First-principles data

formula & space group & method & width of hyperbolic range [eV] & mean interband ε2 from 800 to 2500 nm \\
\hline
Sr3In8Ge3 & Immm & r2SCAN meta-GGA & 0.00 & 55 \\
Ni1 Pd3 Te2 & Ibam, no. 72 & r2SCAN meta-GGA & 0.00 & 31 \\
Ag5 Al5 Ca2 & Amm2, no. 38 & r2SCAN meta-GGA & 0.00 & 39 \\
TlAmS2 & R-3m & r2SCAN+rVV10 & 0.11 & 2.8 \\
Cu1 Zn3 Zr2 & P6$_3$/mmc, no. 194 & r2SCAN meta-GGA & 0.00 & 42 \\
In1 La2 & Cmcm, no. 63 & r2SCAN meta-GGA & 0.00 & 47 \\
Fe1 Ni1 Y1 & Imma, no. 74 & r2SCAN meta-GGA & 0.00 & 39 \\
Ca2 In9 Sn1 & P4/mmm, no. 123 & r2SCAN meta-GGA & 0.00 & 93 \\
Rh8SnSb2 & Immm & r2SCAN meta-GGA & 0.00 & 58 \\
Ag4 Al3 Ga1 Sr2 & P$\bar{4}$m2, no. 115 & r2SCAN meta-GGA & 0.00 & 36 \\
In1 Mg3 & P6$_3$/mmc, no. 194 & r2SCAN meta-GGA & 0.00 & 64 \\
Cs3Tl2AgBr9 & P-3m1 & r2SCAN+rVV10 & 0.14 & 2.7 \\